Compound	Space group	Case	Method	Remark	Result
TiV5	C2/m, No. 12	Zr substitutional on Ti (Zr_Ti), 1-in-4 replacement	optB88-vdW	doubtful: it includes the strain energy of another functional's geometry	ΔE_sub 0.52 eV
Ru2Ir3Co2	C2/m, No. 12	(100) slab, 13.0 Å thick film	r2SCAN	-	calculated E_gap 0.00 eV
CsRbAs3	Fmmm, No. 69	K substitutional on Cs (KCs), 1-in-6 replacement	r2SCAN	-	unit-cell edge length a 9.193 Å; b 10.26 Å; length of lattice vector c 15.98 Å; average nearest-neighbor distance at the 8-coordinate dopant site 3.753 Å; lattice volume change on a per-atom basis -1.591 %
FeIn2Se4	I-42m	-	PET-OMat-S (machine-learned potential)	-	lowest q = 0 optical phonon frequency ν_opt (minus sign if imaginary) 60.25 cm-1